DFT results

compound, case, functional, remark, (+2/0) charge transition level above the VBM of ZnO [eV], (+2/0) charge transition level below the CBM of ZnO [eV], (+2/0) charge transition level above the a-Al2O3 VBM [eV], (+2/0) charge transition level below the CBM of amorphous Al2O3 [eV]
an O vacancy near the interface of amorphous Al2O3 on ZnO(11-20), "2.3 Å into the ZnO from interface 1, at a site bonded to 4 Zn", HSE06 hybrid DFT, one site in one model; this method missed its lab check, 2.23, 0.30, 1.97, 3.47